Formula, Symmetry, System, Functional, Remark, Result
C interstitial near the nitrided SiO₂/4H-SiC interface on the polar faces, -, "0.4 Å into the 4H-SiC from interface 1, the Si face, (0001), of 4H-SiC against nitrided SiO2, bonded to 4 Si at charge +2, bonded to 4 Si at charge -2", HISS, one site in one model; shallow levels aren't counted; the defect moves or rebonds away from this site; a charge may be bound only by the small cell; its depth differs with its charge, stable charge state q at EF = EV (4H-SiC) 2 e; q at EF = E_CBM (4H-SiC) -2 e
amorphous oxide with a metal composition of In:Ga:Zn = 1:4:1, -, "O atom (bonded to 1 In, 1 Ga and 2 Zn; 3.46 Å from the defect) at interstitial H (charge +1; as a hydroxyl; nearest metals Ga at 2.3 Å, Zn at 2.4 Å, Zn at 2.4 Å, Ga at 2.7 Å and Ga at 3.0 Å)", LAK on r²SCAN geometries, such values missed their lab check; a learned potential made the glass, nuclear quadrupole coupling constant C_Q of ¹⁷O 1.90 MHz
vapor-phase ligand metathesis of GaF₃ with SiH(CH₃)₃ giving GaHF₂ and SiF(CH₃)₃, -, -, transition-state theory with Eckart tunneling on ωB97M-V//ωB97X-D3(BJ), "not checked against measurements; overstated, as the saddle lies below the reactants", "log10 rate constant (cm3 molecule-1 s-1, 100 °C, high-P limit) -11.7; log10 rate constant (cm3 molecule-1 s-1, 200 °C, high-P limit) -12.3; log10 rate constant (cm3 molecule-1 s-1, 300 °C, high-P limit) -12.6; log10 rate constant (cm3 molecule-1 s-1, 400 °C, high-P limit) -12.9"
(2×1)-reconstructed Si₀.₅Ge₀.₅(100) surface with every dimer atom capped by a single Cl, -, "recoil ejection of GeCl from the surface, kick 50° from the outward normal at a random open azimuth to the group GeCl as a whole, which has 2 Ge-Ge and 1 Ge-Si bonds to the surface and whose Ge lies 2.05 Å below the highest atom, 1.22 nm² cell at 0 K, one trajectory after a recoil of 8.153 eV", r²SCAN molecular dynamics, -, peak force opposing GeCl ejection 2.49 eV/Å; GeCl displacement along the outward normal at peak force 0.790 Å; outgoing polar angle θ_out of GeCl at the point of escape 64 °; tangential translational energy of the GeCl fragment as it breaks free of the surface 1.50 eV; E_kin (rot. + vib.) of the outgoing GeCl as it escapes the surface 0.06 eV; substrate kinetic energy as GeCl escapes from the surface 0.93 eV
AlP (F-43m) with 6.25% of the P atoms replaced by O (1.5×10²¹ cm⁻³), -, "ordered neutral dopants, r2SCAN lattice parameters of the pristine host, site symmetry 3m, spin-orbit coupling neglected", HSE06 on r²SCAN geometries, not checked against measurements, calculated band gap Eg of the undoped host 2.284 eV
β-gallium(III) oxide, -, "complex of a germanium atom occupying a gallium lattice site and an iron atom occupying a gallium lattice site, +1 charge state, spin-5/2, at Ga sites with 4 and 6 O neighbors at average distances of 1.84 and 2.00 Å respectively, near-C1 symmetry", r²SCAN on HSE06 geometries, -, spin population summed over all Fe atoms 4.20 electrons; spin population summed over all Ga atoms 0.04 electrons; spin population summed over all Ge atoms 0.00 electrons; spin population summed over all O atoms 0.76 electrons
"breaking of the Zn-Se bond in a cluster model of ZnSe, Zn(OH)(H₂O)₂-SeH, on reaction with OH⁻ in the aqueous phase", -, "3 extra explicit H2O, [etchant] = 1 M, hydrolysis pathway", ωB97M-V/C-PCM//B3LYP-D4, this method missed its lab check; includes the metal's uptake of water; the metal may hold too few waters, "ΔGRC relative to isolated reactants (T = 25 °C) -50.5 kJ/mol; G(TS) − G(separated reactants) at 25 °C for forming Zn-O and breaking Zn-Se -9.4 kJ/mol; relative Gibbs energy of the post-reaction complex (25 °C, separated reactants as zero) -12.7 kJ/mol"
densified SiO₂ glass, -, "reaction Si-O + HCl → Si-Cl + H-O of one molecule with one Si-O bond, a single typical 1.63 Å bond between the attacked Si (bound to 4 O) and the leaving O (bound to 2 Si, bond angle 124°)", rev-vdW-DF2 on r²SCAN+rVV10 geometries, the same calculation in r2SCAN+rVV10 missed its lab check on reaction energies; the glass is a bond-switching model; the attacked bond doesn't fully break, product-state energy with the free molecule plus empty glass as the zero of energy (negative = more stable) 1.78 eV
hafnium on the zinc site near the interface of a-HfO₂ on a-InGaZn₄O₇, -, "depth 0.2 Å in a-HfO₂ from interface 1, CN(O) = 4, EF at the a-InGaZn₄O₇ VBM, chemical potentials from hcp Hf and hcp Zn", HSE06, one site in one model; a hybrid's energy for a metal is a doubtful reference; not checked against measurements, defect formation energy E_f for q = +2 -10.14 eV
Si vacancy near the Si₄O₅N₂/Si(001) interface, -, "d = 7.7 Å into Si from interface 1, 4 bonded Si neighbours", r2SCAN, one site in one model; the same calculation in HSE06 missed its lab check, effective correlation energy U_eff at charge state -2 0.54 eV
the aqueous cleavage of the Si-Si bond of SiH(SiH3)2-SiH3 (a cluster model of silicon) by F⁻, -, "3 further explicit waters, etchant at 1 mol/L, associative path", DLPNO-CCSD(T)/CBS//B3LYP-D4 plus ωB97M-V/SMD solvation, this method missed its lab check; the change with temperature is unreliable, log10 of the Eyring rate constant per bond (s⁻¹) at 80 °C and 1 M etchant -7.3
amorphous In-Ga-Zn oxide (In:Ga:Zn = 2:1:2), -, "Zn atom (bonded to 5 O; 3.01 Å from the defect) at an O vacancy with one H 2.9 Å away (charge -1; as H on metal; the missing O was bonded to 2 Ga and 1 Zn; the metals nearest to the vacant site are In at 2.1 Å, In at 2.1 Å, Zn at 2.2 Å, Zn at 3.3 Å and Ga at 3.4 Å)", HSE06 on r²SCAN geometries, "such values missed their lab check; a learned potential made the glass; it may ionize in a larger cell; metals trap two of the electrons, and in HSE06 such forms are almost never as stable as charge +1; includes a lasting rearrangement of the glass", electric quadrupole interaction constant C_Q(⁶⁷Zn) -25.3 MHz
reaction Al(CH3)2Cl* → Al(CH3)2* + Cl* on Al-terminated γ-TiAl(110) precovered with 3.7 CH3CH(CH3)O per nm², -, slab area 1.37 × 10⁻¹⁴ cm² per cell, harmonic transition-state theory on rev-vdW-DF2, "this method missed its lab check on clean surfaces' barriers; the layer rearranges into a higher form than its reference, and a lower one may exist; the search may have missed a lower arrangement of the layer; any barrier to entering the layer is left out; no saddle, as the path falls straight to the products; may be too fast, as any rise to the separated fragments isn't counted", "log10 γ (reaction probability per gas-phase collision with the surface, no blocking by the layer, 300 °C) -5.5"
Janus monolayer of SnS-type SnSiTe₂ with the SiTe half above and the SnTe half below, -, uniform polarization reversal at fixed lattice, LDA, not checked against measurements, transition barrier between opposite polarization states 33.17 meV per 4-atom cell
In-Ga-O in the amorphous phase (In:Ga at. ratio 1:5), -, "Ga atom (with a share of the trapped electrons; neighbours O at 1.85, 1.91 and 1.98 Å; nearest metal Ga at 2.44 Å; 4.99 Å from the defect) at interstitial H (charge -1; as a hydroxyl; nearest metals Ga at 2.6 Å, Ga at 2.6 Å, Ga at 2.7 Å, Ga at 2.8 Å and Ga at 3.0 Å)", HSE06 ΔSCF on r²SCAN geometries, "not checked against measurements; a learned potential made the glass; metals trap two of the electrons, and in HSE06 such forms are almost never as stable as charge +1; includes a lasting rearrangement of the glass; without the cell's charged background, about 0.2 eV higher per unit of positive charge", XPS chemical shift ΔEb of the Ga 2p level relative to its mean in the defect-free film -0.10 eV
Ga dangling bond (backed by two As and one O) with added NH2 near the interface of Al2O3 on Ga-terminated GaAs(001), -, "interface 1 (cation-terminated upper (001) face of GaAs under Al₂O₃), 0.7 Å into GaAs", HSE06, one site in one model; the passivant also bonds to other atoms, "spin-only total magnetic moment of the supercell, charge state 0 0.00 μ_B"
vacant O site near the interface of the HfO₂/SiO₂ stack on the (001) face of Si, -, "d = 0.4 Å into a-SiO₂ from the second SiO₂–HfO₂ interface (#3), site coordinated by 2 Hf and 1 Si", HSE06, one site in one model, "spin-only total magnetic moment of the supercell, charge state 0 0.00 μ_B; minimum cross-vacancy Si-Hf distance, q = 0 2.97 Å"
4H-silicon carbide, -, "complex of interstitial carbon and a gallium atom occupying a silicon lattice site, 4H, +1 charge state, an Si site coordinated by 4 C (1.89–1.90 Å) and an C site coordinated by 4 Si (1.89 Å)", r2SCAN, such values missed their lab check; the frozen core may make Si's shifts 10 to 20% too large, "initial-state Si 2p core-level shift ΔEB with respect to the perfect crystal for the atom at 2.6 Å from the defect centre 0.67 eV; ΔEB(Si 2p) relative to the perfect crystal (initial state, mean of 2 atoms 2.9 Å from the defect centre) 0.83 eV; ΔEB(Si 2p) relative to the perfect crystal (initial state, mean of 2 atoms 3.7 Å from the defect centre) 0.18 eV; ΔEB(Si 2p) relative to the perfect crystal (initial state, mean of 2 atoms 3.8 Å from the defect centre) 0.17 eV"
hexagonal lanthana, "P3̄m1, #164", "complex of a zirconium atom occupying a lanthanum lattice site and a hafnium atom occupying a lanthanum lattice site, defect charge 0, O site with CN = 4, host d(O–La) = 2.37–2.45 Å", r2SCAN, such values missed their lab check, "initial-state O 1s core-level shift ΔEB with respect to the perfect crystal for the atom at 1.3 Å from the defect centre -0.14 eV; initial-state O 1s core-level shift ΔEB with respect to the perfect crystal for the atom at 1.6 Å from the defect centre 0.28 eV; ΔEB(O 1s) relative to the perfect crystal (initial state, mean of 2 atoms 2.7 Å from the defect centre) 0.20 eV; ΔEB(O 1s) relative to the perfect crystal (initial state, mean of 2 atoms 3.1 Å from the defect centre) 0.30 eV; ΔEB(O 1s) relative to the perfect crystal (initial state, mean of 2 atoms 3.6 Å from the defect centre) -0.32 eV; ΔEB(O 1s) relative to the perfect crystal (initial state, mean of 2 atoms 3.8 Å from the defect centre) 0.31 eV"
a shorted capacitor of polar (Pca21) Hf0.5Zr0.5O2 (111) between Rh(111) electrodes, -, "6 cation planes thick, ordered alloy, fcc Rh strained to fit the film, abrupt single-domain model, polarization counted from cubic fluorite, with 1/2 O removed and 1/2 F added for each outermost cation at its top interface, polarized away from the top interface", r²SCAN+rVV10, the same calculation in HSE06 missed its lab check, electron barrier height for polarization directed away from the interface 1.75 eV; electron injection barrier at the electrode to which the polarization points 2.18 eV; p-type Schottky barrier with polarisation pointing away from the interface 2.81 eV; hole SBH at the interface on the head side of the polarization vector 2.38 eV
silicon-I, -, "cobalt interstitial, charge state +1, 2 unpaired electrons, free-carrier scattering neglected, defect concentration 1 × 10²⁰ cm⁻³, T = 300 K, RTA", r²SCAN + T-matrix and Boltzmann transport, this method missed its lab check on dopants that give free carriers; leaves out scattering by the defect's spin or reorientation, phonon frequency at 50% cumulative lattice thermal conductivity 1.7 THz; Λph at 50% cumulative κph 1200 nm
reaction SiH3N(CH3)2* → N(CH3)2* + SiH3* on Si-terminated MnP-type RhSi(011) (axes b < a < c) precovered with 7.6 Cl per nm², -, slab area 1.58 × 10⁻¹⁴ cm² per cell, harmonic transition-state theory on optB88-vdW//rev-vdW-DF2, "the same calculation in rev-vdW-DF2 missed its lab check on clean surfaces' barriers; any barrier to entering the layer is left out; may be too fast, as any rise to the separated fragments isn't counted", "log10 γ (reaction probability per gas-phase collision with the surface, no blocking by the layer, 300 °C) -3.7"
0.25 ML O(hcp)/Ru(0001)-(2×2), -, "surface Ru atom (bonded to H and 9 Ru; 1.2 Å below the adsorbate-free surface's top heavy atom) beside intact adsorbed 2,2,6,6-tetramethyl-3,5-heptanedione (enol), at a coverage of 0.57/nm²", r²SCAN ΔSCF on r²SCAN+rVV10 geometries, "its lab check passed, but had no case like this", "EB(Ru 3d5/2) (EF = 0, calibrated to one experimental line) 279.52 eV; EB(Ru 3d5/2) − EB(substrate Ru 3d5/2) -0.48 eV; ΔBE_initial(Ru 3d5/2) vs. substrate peak -0.43 eV; final-state (screening) contribution to the Ru 3d5/2 binding energy shift from the substrate line -0.05 eV"
β-ZrF4(100) with one added ZrF4 unit, -, "added Zr atom (originally bonded to 6 F) carrying 3 OCH3 (the surface has 3 F fewer), 1.54 nm² cell", r²SCAN+rVV10, -, Bader net atomic charge (NAC) of Zr 2.70 e; total ligand charge by Bader partitioning -1.69 e; outward shift of the Zr atom 0.07 Å; smallest bond length linking the zirconium atom to the surface 2.18 Å; number of unbroken bonds between the Zr atom and the surface 2